1. ScGa5N6 [P3m1]: DFT-r2SCAN hole effective mass mh* harmonically averaged over directions 0.587 m_e